- GaO$_{8}$RbSi$_{3}$ (P-1, No. 2): r2SCAN Si–O nearest-neighbor distance 1.59 Å, Ga–O nearest-neighbor distance 1.81 Å, Rb–O nearest-neighbor distance 2.92 Å
- K$_{3}$LaCe$_{2}$S$_{6}$ (potassium lanthanum cerium sulfide) (C2/m, No. 12): r²SCAN+rVV10 Ce–S nearest-neighbor distance 2.88 Å, La–S nearest-neighbor distance 2.90 Å, K–S nearest-neighbor distance 3.21 Å
- ZnGeAs2 (R3m): r2SCAN Ge–As nearest-neighbor distance 2.38 Å, Zn–As nearest-neighbor distance 2.39 Å
- LaPdPt2Si2 (P-3m1): r2SCAN Pt–Si nearest-neighbor distance 2.44 Å, Pd–Si nearest-neighbor distance 2.72 Å, La–Pt nearest-neighbor distance 3.23 Å
- RhInSn3 (C2/m): r2SCAN Rh–Sn nearest-neighbor distance 2.68 Å, Rh–In nearest-neighbor distance 2.72 Å
- Li$_{2}$SrCu$_{2}$N$_{2}$ (lithium strontium copper nitride) (I4$_{1}$/amd, No. 141): r2SCAN Cu–N nearest-neighbor distance 1.84 Å, Li–N nearest-neighbor distance 2.06 Å, Sr–N nearest-neighbor distance 2.67 Å
- Y3RhPt2In2Sn (Amm2): r2SCAN Rh–Sn nearest-neighbor distance 2.69 Å, Rh–In nearest-neighbor distance 2.76 Å, Pt–Sn nearest-neighbor distance 2.88 Å, Y–Pt nearest-neighbor distance 3.00 Å
- Sr-Pt-Zn-In compound Sr$_{2}$Pt$_{4}$Zn$_{3}$In (P-4m2, No. 115): r2SCAN Pt–Zn nearest-neighbor distance 2.52 Å, Pt–In nearest-neighbor distance 2.66 Å, Sr–Zn nearest-neighbor distance 3.28 Å
- BaCo$_{2}$Sn$_{4}$O$_{11}$ (barium cobalt tin oxide) (C2/c, No. 15): r²SCAN+U Co–O nearest-neighbor distance 1.97 Å, Sn–O nearest-neighbor distance 2.03 Å, Ba–O nearest-neighbor distance 2.91 Å
- Ba-Rh-In compound Ba$_{4}$RhIn (C2/c, No. 15): r2SCAN Ba–Rh nearest-neighbor distance 3.08 Å, Ba–In nearest-neighbor distance 3.66 Å
- Mg4Ni5Bi4 (R3m): r2SCAN Mg–Ni nearest-neighbor distance 2.60 Å, Ni–Bi nearest-neighbor distance 2.64 Å
- Ag$_{3}$CuI$_{4}$ (silver copper iodide) (I-42m, No. 121): r²SCAN+rVV10 Cu–I nearest-neighbor distance 2.59 Å, Ag–I nearest-neighbor distance 2.82 Å
- Cl$_{2}$Li$_{5}$PS$_{4}$ (Amm2, No. 38): r2SCAN P–S nearest-neighbor distance 2.05 Å, Li–Cl nearest-neighbor distance 2.31 Å
- Tl$_{2}$Bi$_{8}$S$_{13}$ (thallium bismuth sulfide) (C2/m, No. 12): r²SCAN+rVV10 Bi–S nearest-neighbor distance 2.60 Å, Tl–S nearest-neighbor distance 3.10 Å
- Sc$_{2}$BiP (scandium bismuth phosphide) (R-3m, No. 166): r2SCAN Sc–P nearest-neighbor distance 2.68 Å, Sc–Bi nearest-neighbor distance 2.99 Å
- Ba4CaZr5O15 (Cmmm): r2SCAN Zr–O nearest-neighbor distance 2.07 Å, Ca–O nearest-neighbor distance 2.82 Å, Ba–O nearest-neighbor distance 2.92 Å
- SnFeSr₂O₆ (P4/mmm, No. 123): r²SCAN+U Fe–O nearest-neighbor distance 1.87 Å, Sn–O nearest-neighbor distance 1.99 Å, Sr–O nearest-neighbor distance 2.71 Å
- Rb$_{2}$PbZnI$_{6}$ (rubidium lead zinc iodide) (R3, No. 146): r²SCAN+rVV10 Zn–I nearest-neighbor distance 2.54 Å, Pb–I nearest-neighbor distance 3.01 Å, Rb–I nearest-neighbor distance 3.60 Å
- As$_{4}$S$_{15}$Sr$_{9}$ (R3m, No. 160): r²SCAN+rVV10 As–S nearest-neighbor distance 2.27 Å, Sr–S nearest-neighbor distance 2.94 Å
- C$_{16}$H$_{19}$OP (P2$_{1}$, No. 4): r²SCAN+rVV10 C–H nearest-neighbor distance 1.08 Å, nearest-neighbour C–C distance 1.39 Å, P–O nearest-neighbor distance 1.50 Å
- Ba3Pd2PaO9 (P-3m1): r2SCAN Pd–O nearest-neighbor distance 2.05 Å, Pa–O nearest-neighbor distance 2.14 Å, Ba–O nearest-neighbor distance 2.75 Å
- Zr3CuAl3Si2 (P-62m): r2SCAN Cu–Al nearest-neighbor distance 2.52 Å, Al–Si nearest-neighbor distance 2.58 Å, Zr–Cu nearest-neighbor distance 2.65 Å
- Ba-Ca-Ag compound BaCa$_{2}$Ag$_{9}$ (R-3m, No. 166): r2SCAN nearest-neighbour Ag–Ag distance 2.82 Å, Ca–Ag nearest-neighbor distance 3.32 Å, Ba–Ag nearest-neighbor distance 3.34 Å
- CTeY$_{3}$ (Cmcm, No. 63): r2SCAN Y–C nearest-neighbor distance 2.50 Å, Y–Te nearest-neighbor distance 3.14 Å